ordered CdS0.5Se0.5 (P3m1)
functional: HSE03
calculated smallest direct gap: 1.572 eV

cubic ZnTe, at 2 GPa
functional: PBE0@PBE
calculated smallest direct gap: 3.115 eV
lab value: ZnTe (F-43m) at ambient pressure: band gap 2.26 eV (bulk)